First-principles data

Within DFT-HSE06, a neutral Sr interstitial in SrCuTeO6 (P312) (27-atom cell) (remark: doubtful) is found to have a net spin moment of the cell of 3 μB and a largest spin moment on one atom of 0.986 μB.
Neutral Vac_S (site 4 of 4) in Bi₅S₇ (C2/m) (36-atom simulation cell) was studied in DFT-r2SCAN, where its mean outward shift of the defect site's first shell of neighbours equals -0.406 Å and its largest shift of a host atom equals 1.708 Å.
Within DFT-r2SCAN, the (110) surface plane of YZrZn₂ (P4/mmm) (film thickness 4.8 Å) is found to have a surface energy of 1.46 J/m2.
Within HISS, GeAs2Te4 (R-3m) is found to have a computed band gap of 0.56 eV.
Within DFT-HSE06, a (010)-oriented slab of Co₂Pt₂NiAl (thickness t ≈ 7 Å (ordered-cell indices)) is found to have a computed band gap of 0.00 eV.
The (001) surface plane of MgYSc (P4/nmm) (film thickness 13.8 Å) was studied in PET-MAD-S 1.6 (machine-learned potential), where its surface energy equals 1.27 J/m2.
Within DFT (LDA), In_Al (site 1 of 5) in NiAg₄Al₅ (Pm) (1-in-20 replacement) is found to have a density of states within about 0.4 eV of the Fermi level of 0.288 states/eV per atom.
Ga₂TaNbO₈ (P2) was studied in MACE-MPA-0 (machine-learned potential), where its energy of mixing from GaTaO4 and GaNbO4 in the P2/c structure equals -1.025 meV/atom.